the reaction BH3* + Cl* → BH2* + HCl* on Mo(321) by rev-vdW-DF2 (remark: not checked against measurements) → energy of reaction with all species adsorbed separately 2.14 eV
decomposition of CH3C* into CH2C* and H* over Si/Ti-terminated TiSi2(131) in the C54 phase (lattice constants ordered a < b < c) by RPBE//rev-vdW-DF2 (remark: not checked against measurements) → energy of reaction with all species adsorbed separately 0.22 eV
O loss from adsorbed MoO(NH)(OH)Cl to give Mo(NH)(OH)Cl* and O* on β-Mo2N(001) with Mo/N termination by rev-vdW-DF2 (remark: this method puts whole depositions too far uphill) → energy of reaction with all species adsorbed separately 0.95 eV
the reaction Rh(cyclo[CCHCHCHCH])(cod)* → Rh(cod)* + cyclo[CCHCHCHCH]* on Rh(211), cod: 1,5-cyclooctadiene by RPBE//rev-vdW-DF2 (remark: this method puts whole depositions too far uphill) → energy of reaction with all species adsorbed separately -0.35 eV